{"formula": "tetragonal YC2", "sg": "I4/mmm, tetragonal", "case": "-3% uniaxial strain along [001], other dimensions held", "xc": "PBEsol", "product of resistivity and electron mean free path in the ab plane [10⁻¹⁶ Ω m²]": 11.81, "ρλ along the c-axis [10⁻¹⁶ Ω m²]": 7.754, "strain energy [meV per atom]": 21.28, "uniaxial tensile stress (negative in compression) [GPa]": -18.11}